First-principles data

compound  system  method  remark  Al 3p weight in the excess-electron MO of the relaxed anion [%]  Al 3s weight in the excess-electron MO of the relaxed anion [%]  H 1s weight in the excess-electron MO of the relaxed anion [%]  N 2p weight in the excess-electron MO of the relaxed anion [%]  C 2s weight in the excess-electron MO of the relaxed anion [%]  residual weight of the relaxed anion's extra-electron orbital after projecting out the occupied free-atom shells [%]
gaseous AlMe2(NHMe)  name: dimethyl(methylamido)aluminium  ωB97M-V//ωB97X-D3(BJ)  the ion is at best metastable  40  14  7  5  4  27